HSE06 hybrid DFT gives Ti at an interstitial site in 4H-silicon carbide (4H polytype, charge state +2, S = 1, approximate C_3v symmetry) a N↑ − N↓ summed over all C atoms of 0.53 electrons, a N↑ − N↓ summed over all Si atoms of 0.32 electrons and a N↑ − N↓ summed over all Ti atoms of 1.15 electrons.
DD-PBE0 on HSE06 geometries gives C on Si's site next to Sn on Si's site in α-quartz SiO2 (space group P3221) (charge +1, spin 1/2, about C1 symmetry) a N↑ − N↓ summed over all C atoms of 0.00 electrons, a N↑ − N↓ summed over all O atoms of 1.00 electrons, a N↑ − N↓ summed over all Si atoms of 0.00 electrons and a N↑ − N↓ summed over all Sn atoms of 0.00 electrons.
PBEsol on HSE06 geometries gives substitutional F in cubic diamond (carbon) (defect charge +2, electron spin 1/2, point symmetry close to C_3v) a N↑ − N↓ summed over all C atoms of 0.94 electrons and a N↑ − N↓ summed over all F atoms of 0.06 electrons.